| formula | symmetry | case | functional | remark | result |
|---|---|---|---|---|---|
| Dy5Pd2Sb | I4/mcm | - | DFT (r2SCAN) | - | mean atomic volume 25.2 A^3/atom |
| solid solution of 50% Si in Ge grown at 750 °C and containing 10^17.9 Ga dopant atoms per cm³ | - | - | VASP (PBEsol with hybrid band edges) | in holes, at the solubility limit | log10 of the doping limit in cm⁻³ 19.98 |
| MgInCl3 | R-3 | (0001) surface | band alignment in G0W0 (on r2SCAN's bands) | - | G₀W₀ ionisation potential (IP) 6.93 eV; one-shot GW electron affinity at the most stable facet 2.09 eV |
| Rh(AsF6)F2 | P-1 | - | r2SCAN+rVV10 | - | crystallographic density D_x 4.18 g/cc; energy above the convex hull of competing phases 17 meV per atom; atomization energy per atom 3.66 eV/atom |